Calculated properties

Q: What does transition-state theory on ωB97M-V//r2SCAN+rVV10 with a CCSD(T) cluster correction give for the reaction O-Sb(NMe2)2* + H2S → O-Sb(NMe2)(SH)* + HNMe2 (co-reactant's ligand exchange; following O-H* + Sb(NMe2)3 → O-Sb(NMe2)2* + HNMe2; the grafted Sb is bonded to one O of the surface) on α-cristobalite SiO2(101) with 4.9 single silanols per nm² (1.63 nm² cell) (remark: r2SCAN+rVV10 missed its lab check on barriers)?
A: The log k (base 10, s⁻¹) referenced to the adsorbed state, T = 300 °C is 8.6 and the log k (base 10, s⁻¹) referenced to the adsorbed state, T = 400 °C is 9.0.